Compound	Symmetry	Functional	Remark	Result
SrAgScTe3	P21/m, no. 11	r²SCAN + SOC	The undoped crystal's own electrons and holes change the coefficient by 10 μV/K or more up to 10¹⁸ per cm³ at 600 K and up to 10¹⁹ at 900 K, and the second set's often at heavier doping and lower temperature too. Those values hang on the gap, and on giving electrons and holes the same relaxation time. r2SCAN usually makes a gap too narrow. HSE06 gives these bands a gap of 0.81 eV	intrinsic thermopower along the most conductive direction at 600 K 36 μV/K; intrinsic thermopower along the most conductive direction at 900 K -8 μV/K
beta-potassium ditelluride	-	r²SCAN + SOC	The undoped crystal's own electrons and holes change the coefficient by 10 μV/K or more up to 10¹⁹ per cm³ at 900 K, and the second set's often at heavier doping and lower temperature too. Those values hang on the gap, and on giving electrons and holes the same relaxation time. r2SCAN usually makes a gap too narrow. HSE06 gives these bands a gap of 1.19 eV	undoped Seebeck coefficient at 900 K -180 μV/K